Simulation summary

Task: estimate the AM05 result for ScPb2BiO6 in Fm-3m.
Answer: volume 14.1 Å³/atom

Q: What does DFT (PBE) give for Cr3FeO6 in #146 (-3% biaxial strain in the (0001) plane, other dimensions held)?
A: The avg. NN distance r_NN is 1.912 Å, the shortest Fe–neighbor distance in the first coordination shell is 1.929 Å and the largest Fe–ligand distance in the first coordination shell is 2.108 Å.

Q: What does r2SCAN meta-GGA give for RuNi2Si6 in #164?
A: The D_calc is 5.261 g/cc, the avg. NN distance r_NN is 2.345 Å, the a is 3.842 Å, the c-axis length is 9.556 Å and the average Ni-site bond length (8 nearest neighbors) is 2.345 Å.

Task: estimate the DFT-LDA result for GeBiInS4 in I-4m2.
Answer: formation enthalpy -0.39 eV/atom

Task: estimate the DFT (PBE) result for CuAlCr4S8 in #216 (+0.5% biaxial strain in the (111) plane).
Answer: volume 17.8 Å³/atom

Q: What does PET-OMat-S (machine-learned potential) give for Hf6BSnSi in #174?
A: The volume is 19.1 Å³/atom.

Q: What does MACE-MPA-0 (machine-learned potential) give for Ni2In5 in #139 (at 8 GPa)?
A: The volume is 18.5 Å³/atom.

Task: estimate the MACE-MPA-0 (machine-learned potential) result for Ti3Hf2C2N3 in #44 (+1% biaxial strain in the (001) plane).
Answer: volume 10.9 Å³/atom

Q: What does DFT (PBE) give for MoVC2 in #51 (+1.5% biaxial strain in the (010) plane)?
A: The near-Fermi-level density of states (DOS, window half-width ≈ 0.2 eV) is 0.627 states/eV per atom, the strain energy is 9.417 meV atom⁻¹ and the mean biaxial stress (tension positive) is 9.880 GPa.

In experiments on unstrained ZnS (phase not stated), the hole mass is 0.57 m_e (average weighted mass).
Q: What does r2SCAN meta-GGA give for 4H-ZnS in P63mc (+1.5% biaxial strain in the (0001) plane)?
A: The harmonic mean of the directional hole effective masses is 0.446 m₀.

Task: estimate the DFT-LDA result for ZrTi2GeO8 in #8.
Answer: a 10.57 Å, lattice parameter b 3.772 Å, c-axis length 7.536 Å, D_calc 4.609 g/cc, avg. NN distance r_NN 1.908 Å and conventional unit cell angle β 111.6 °

Task: estimate the DFT (PBEsol) result for Mg2ScNbO6 in P4/mmm.
Answer: harmonic mean of the directional hole effective masses 1.711 m₀

Task: estimate the HSE06@PBE result for defect chalcopyrite zinc thiogallate in #82.
Answer: theoretical band gap 3.19 eV

Q: What does DFT (PBEsol) give for PbGe2Te3 in P-3m1?
A: The electron effective mass m* is 0.08 m₀.

Q: What does DFT (PBEsol) give for GeSi5N8 in #6 (+1.6% biaxial strain in the (001) plane) (remark: doubtful)?
A: The strain energy is 7.397 meV atom⁻¹.

Q: What does WC give for TiTaC2 in #123 (+1% uniaxial strain along [100])?
A: The near-Fermi-level density of states (DOS, window half-width ≈ 0.2 eV) is 0.298 states/eV per atom and the ⟨v_F⟩ is 6.832 10⁵ m/s.